DFT results

| Crystal | Space group | Theory | Result |
|---|---|---|---|
| AgFe5O8 | R-3m | r2SCAN+U | formation energy -1.42 eV per atom |
| AlCdGdO6Ti | Pc | r2SCAN+U | formation energy -3.10 eV per atom |
| KGeTaO5 | Pna21 | HSEsol | calculated band gap 5.76 eV |
| Co2Fe2SnTi3 | R-3m | GGA-PBEsol | density 7.84 g/cm³; states at Fermi level 0.32 per eV per atom |
| IrNdSb | P6_3mc | r²SCAN | formation energy -0.94 eV per atom |
| FeInMgS4 | P3m1 | r²SCAN | magnetic moment 0.00 μB per atom |
| AuLaMgSb2 | P3m1 | r2SCAN+rVV10 | magnetic moment 0.00 μB per atom |
| CsRbO | Pnma | r²SCAN | bulk modulus 11 GPa; shear modulus 5 GPa; Young's modulus 13 GPa |
| Au3PtSn6 | P3m1 | r²SCAN | volume 23.6 Å³ per atom |
| Al2Au4Sc3 | Amm2 | r²SCAN | formation energy -0.82 eV per atom |
| LiNi2H3 | C2/c | r²SCAN | energy above competing phases 59 meV/atom; states at Fermi level 0.21 per eV per atom |
| Co3Cu2Se4 | P-4m2 | r²SCAN | volume 19.3 Å³ per atom |